DFT results

intermetallic GdGa₄ in Imma, #74 / r2SCAN meta-GGA / magnetic moment 0.00 μB/atom
BiTi₇Si₈O₂₈ in C2, #5 / HSE06 hybrid DFT (remark: the magnetic order is undecided) / magnetic moment 0.02 μB/atom